DFT results

| Crystal | Space group | Case | Method | Density of states within about 0.4 eV of the Fermi level [states/eV per atom] |
|---|---|---|---|---|
| ThNi2Ge2 | I4/mmm, tetragonal | Sb incorporated on the Ge sublattice (Sb_Ge), +0.75% biaxial strain in the (001) plane (indexed on the ordered cell), 10% Sb doping | DFT (PBEsol) | 0.574 |
| Cr3Si-type Mo3Si | - | - | LAK | 0.462 |
| CuAl3 | P4/mmm, tetragonal | - | PBEsol+D3(BJ) | 0.340 |
| TiTaCN | R3m, rhombohedral | neutral Ta monovacancy (V_Ta), supercell size: 28 atoms | r2SCAN meta-GGA | 0.264 |